Mg3MnTe4 [I-42m]; r2SCAN, with HSE06's ε∞; ω_max(Γ) with LO–TO splitting: 288 1/cm; zero-frequency birefringence: 0
ZnIn2Se2S2 [P-42m]; r2SCAN; r2SCAN-calculated ε_inf: 6.23
PbSb2Te4 [R-3m], temperature: 600, bands: hse06, carriers: holes, doping: 19; AMSET without the carriers' screening of phonons (r2SCAN's bands fitted to HSE06's, with spin-orbit coupling); ratio of POP to total scattering rate for holes in the pristine crystal at T = 600 K: 86 %; Fröhlich scattering rate for holes in the pristine material at 600 K: 75.1 per ps; AMSET thermopower at 600 K for 10¹⁹ cm⁻³ hole doping: 249 uV/K
CaTi2O4 [Cmcm]; r2SCAN; shear modulus of elasticity: 98 GPa; elastic modulus: 252 GPa